r²SCAN+rVV10 run on In2Ti2O7 [Fd-3m] finished: K_0 = 210 GPa
DFT (r2SCAN) run on LaRh4Ge6 [I-42m] finished: mass per unit volume = 8.32 g/cm3, energy above the convex hull of competing phases = 44 meV atom⁻¹, crystal binding energy relative to isolated atoms = 5.08 eV per atom, density of states at the Fermi level = 0.31 per eV per atom
the study of a defect (r²SCAN, against HSE06's band edges) run on ordered In0.25Al0.75P [P-43m], Sn substitutional on P (Sn_P) finished: E_form (mid-gap Fermi level, growth conditions favoring the defect) = 2.27 eV
DFT (r2SCAN) run on Sc3Zr2Si3 [P63/mcm] finished: average volume per atom = 20 Å³/atom
DFT (r2SCAN) run on ordered In0.75Ga0.25P [P-43m] finished: mass per unit volume = 4.60 g/cm3, energy above the convex hull of competing phases = 17 meV atom⁻¹, crystal binding energy relative to isolated atoms = 3.35 eV per atom
the study of a defect (r²SCAN, against HSE06's band edges) run on zinc-blende BP [F-43m], Os on B's site finished: E_form (mid-gap Fermi level, growth conditions favoring the defect) = 3.69 eV
r²SCAN+U run on Cs2MnF6 [Fm-3m] (remark: the magnetic order is undecided) finished: maximum on-site magnetic moment = 2.50 μ_B, magnetisation μ_0M = 0.20 T, magnetic energy difference ΔE = E_other − E_FM (lowest-energy other order) = 0.0 meV per magnetic atom
DFT (r2SCAN) run on Sc5Co [C2/m] finished: maximum on-site magnetic moment = 1.28 μ_B, magnetisation μ_0M = 0.08 T, spin polarization ratio at the Fermi energy (absolute value) = 34 %, magnetic energy difference ΔE = E_other − E_FM (lowest-energy other order) = 8 meV per magnetic atom